First-principles data

With PBEsol, we obtain for Rb₂HgF₄ [I4/mmm, #139] a formation energy from the elements of -2.18 eV atom⁻¹.